Calculated properties

formula & space group & case & theory & remark & isotropic part of the ¹¹⁵In hyperfine interaction [MHz] & b(¹¹⁵In) (A∥ = a + 2b) [MHz] \\
\hline
bixbyite In2O3 & Ia-3 & Zn on In's site next to interstitial F, charge -1, spin 1/2, on the In site with 6 O at a mean 2.18 Å, about C1 symmetry, nucleus: In with 1 F at 2.15 Å and 6 O at 2.15 to 2.28 Å, 2.2 Å from the atom with the most spin & HSE06 & the isotropic part lacks core polarization & -71.5 & -1.19 \\
zinc-blende InP & F-43m & Pt on In's site, charge +1, spin 1, about Cs symmetry, nucleus: In with 4 P at 2.55 to 2.59 Å, 4.18 Å from the atom with the most spin, mean of 2 alike & PBEsol on HSE06 geometries & the ground state is unsure; the isotropic part lacks core polarization & 32.2 & 5.35 \\
wurtzite GaN & - & indium–manganese defect pair (In$_{\mathrm{Ga}}$–Mn$_{\mathrm{Ga}}$), charge +1, spin 3/2, about C1 symmetry, nucleus: In with 4 N at 2.09 to 2.16 Å, part of the defect, 3.21 Å from the atom with the most spin & HSE06 & the isotropic part lacks core polarization & 32.6 & 1.18 \\